Calculated properties

- trigonal TiHf2C3 (No. 164): SevenNet-0 (machine-learned potential) B0 247 GPa